Calculated properties

the Bethe-Salpeter equation for an X-ray absorption spectrum (on r2SCAN's bands) run on NF3 in R3c, #161 finished: F K-edge XANES first-peak cross section (BSE) = 4.79 Mb
r2SCAN meta-GGA run on Nb7N8 in Fm-3m, #225 finished: magnetic moment per atom = 0.00 μ_B/atom
r2SCAN meta-GGA run on Be5Te3Se2 in I-4m2, #119 finished: shear modulus = 47 GPa, Young's modulus (Y) = 114 GPa
r2SCAN meta-GGA run on Rb2ZnGaAs2Br in I-4m2, #119 finished: shear modulus = 14 GPa, Young's modulus (Y) = 35 GPa
r2SCAN+rVV10 run on InSn (201) in P4/mmm, #123 finished: work function φ = 4.09 eV
r2SCAN meta-GGA run on Sr2Nd4Y2Bi4O6Te in I4/mmm, #139 finished: width of the transparency window above the lowest plasmon = 0.35 eV, width of the photon-energy interval showing hyperbolic behaviour = 1.69 eV, metric chroma (C*) = 33, a* (+ red, − green) = 32, yellowness (b*) = -5, lowest principal plasma energy = 0.08 eV
r2SCAN meta-GGA run on ZnBe2Se3 in R3m, #160 finished: r2SCAN electronic dielectric constant = 5.82
DD-r2SCANH with spin-orbit coupling run on ZnAlON in R3m, #160 finished: difference between the lowest direct and fundamental band gaps (E_dir − Eg) in DD-r2SCANH = 0.00 eV
r2SCAN+rVV10 run on K2Ba2Te3 in R-3m, #166 finished: magnetic moment per atom = 0.00 μ_B/atom
r2SCAN meta-GGA run on L10 FeNi in P4/mmm finished: ρ = 8.55 g/cm3, energy relative to competing phases = -7 meV/atom, cohesive energy = 4.75 eV atom⁻¹, D(EF) = 0.61 per eV per atom [measured: FeNi (tetrataenite, P4/mmm): density = 8.28 g/cm³]
r2SCAN+rVV10 run on Na3CaNb4O12 in Pm, #6 finished: bulk modulus = 149 GPa
r2SCAN meta-GGA run on Zn2AuInTe4 in Pmn21, #31 finished: magnetic moment per atom = 0.00 μ_B/atom